Calculated properties

| crystal | space group | case | functional | remark | length of lattice vector c [Å] | experiment |
|---|---|---|---|---|---|---|
| tetragonal BaTiO3 | P4mm | - | GGA-PBE | doubtful | 4.184 | a = 3.992, c = 4.032 Å (tetragonal perovskite) |
| trigonal ScInN2 | P3m1, #156 | superlattice, 2/2 stacking | GGA-PBEsol | doubtful | 10.59 | - |